Calculated properties

monoclinic GeSiN₂O [P2₁], (100)-oriented surface, 9.7 Å thin film by DFT (PBE) (remark: doubtful) => minimum atomic pair distance r_min 1.611 angstrom
monoclinic ordered Ge₀.₅Si₀.₅O₂ [P2₁/c] by DFT (PBEsol) => minimum atomic pair distance r_min 1.759 angstrom
baddeleyite-type titanium(IV) oxide by DFT (PBEsol) => minimum atomic pair distance r_min 1.866 angstrom
monoclinic TiGeSi [C2/c] by DFT (PBE) => minimum atomic pair distance r_min 2.579 angstrom